Within optB88-vdW, substitutional Sn on the In site (next to 2 As and 2 P) in AlIn4PAs4 (I-4m2) (1/12 substitution) (remark: doubtful: it includes the strain energy of another functional's geometry) is found to have a substitution energy E_sub of 0.9 eV.
Within DFT-r2SCAN, substitutional S on the O site (site 1 of 4) in SnHf3O8 (P2) (1/16 substitution) is found to have a substitution energy E_sub of 5.0 eV.
Within DFT-PBEsol, substitutional O on the C site in CV2 (P-3m1) (1/9 substitution) is found to have a substitution energy E_sub of -2.7 eV.
Substitutional Cd on the Ag site in CuAgSr6 (P-31c) (1/4 substitution) was studied in PET-OMAD-S (machine-learned potential), where its substitution energy E_sub equals 0.1 eV.
Substitutional Pb on the Sb site (5-fold site) in Ir4MgSr2Sb3 (P-4m2) (1/12 substitution) was studied in r²SCAN-L, where its substitution energy E_sub equals 1.1 eV.
Within DFT-r2SCAN, substitutional Sb on the As site (site 1 of 2) in Ga3NPAs (Cm) (1/6 substitution) is found to have a substitution energy E_sub of 1.2 eV.
Ag substituting for Pt in La4Pt (I4/m) (1 in 5) was studied in PET-OMat-S (machine-learned potential), where its substitution energy E_sub equals 1.6 eV.
Within r²SCAN+SOC, substitutional Sn on the Nb site in Co6NbTi (P-6m2) (1/6 substitution) (remark: doubtful: it includes the strain energy of another functional's geometry) is found to have a substitution energy E_sub of 1.9 eV.